According to PET-OMAD-S (machine-learned potential), BiCsInLi (R3m, no. 160) has an average volume per atom of 35.8 Å³ per atom.
At the SevenNet-l3i5+D3(BJ) (machine-learned potential) level, CdHgZn2S4 (Pm) shows a formation energy of -0.65 eV atom⁻¹.
According to PBEsol, sodium tin trichloride (NaSnCl₃) (Cm, no. 8) has an incompressibility of 15 GPa.
According to r2SCAN, CdSe (Fm-3m) (+3.6% shear strain between [110] and [001]) has a mean distance to the closest neighbouring atom of 2.846 Å, a shortest Cd–neighbor distance in the first coordination shell of 2.846 Å and a longest Cd–X distance (X = first-shell neighbor) of 2.846 Å.
At the rev-vdW-DF2 level, mercury(II) cyanamide (HgCN₂) (P2₁/c, no. 14) shows a calculated energy gap of 1.77 eV.
At the r2SCAN level, Mo₄ScW (C2/m, no. 12) (under uniaxial strain of -2% in the [001] direction) shows a unit-cell parameter a of 10.22 Å, a b of 3.189 Å, a c of 6.255 Å, a density of 10.49 g/cm3, a mean distance to the closest neighbouring atom of 2.707 Å and a shortest W–neighbor distance in the first coordination shell of 2.775 Å.
At the rVV10 level, C₁₃H₉BrN₂O₂Se (P2₁/c, no. 14) (remark: doubtful) shows a directional harmonic mean hole mass ⟨1/m_h*⟩⁻¹ of 5.386 mₑ.
At the PBEsol level, Ta4NbC4 (I4/m) shows an electronic DOS in a window of about ±0.2 eV centered on the Fermi energy of 0.342 states/eV per atom.
At the AM05 level, KLa₂MnO₅ (Immm, no. 71) (up-up-down magnetic order) shows a magnetic moment of 0.16 μ_B/atom.
According to WC, NbRu₃Ta₂ (P4/mmm, no. 123) (at p = 5 GPa) has an electronic DOS in a window of about ±0.2 eV centered on the Fermi energy of 0.714 states/eV per atom.
At the PET-OMAD-S (machine-learned potential) level, As₃In₄Na₄P (P1, no. 1) shows an average volume per atom of 26.1 Å³ per atom.
At the PET-OMAD-S (machine-learned potential) level, AlMo₅Si₄ (P4/mmm, no. 123) shows a C44 of 74.03 GPa and a VRH Poisson's ratio of 0.435.
According to r2SCAN, Fe₃O₈SbZn₂ (R-3m, no. 166) has a transverse sound velocity v_t of the polycrystalline aggregate of 3.092 km s⁻¹ and an elastic Debye temperature θ_D of 461.8 K.
According to HSE06, AuScSe2 (P3m1) (on the lattice of AgScSe2) (remark: doubtful) has an electron effective mass m* of 0.21 mₑ.
At the PBEsol level, AlBN₂ (Pca2₁, no. 29) ((001)-plane biaxial strain: -3%) shows an electron effective mass m* of 0.50 mₑ.
According to r²SCAN+D4, demicheleite-(Cl) (bismuth sulfide chloride) (Pnma, no. 62) has a calculated minimum direct band gap of 2.278 eV. As measured, BiSCl (Pnma) has a band gap of 1.89 eV (SbSI type).